Computed values

HSE06 on r²SCAN geometries run on one Co interstitial in carbon-doped oxide (SiCOH) with a methyl-to-Si ratio of 1/3, charge +1, mean over cells (remark: not checked against measurements; the glass is a bond-switching model) finished: activation barrier for moving 10 Å from the ground-state site = 0.64 eV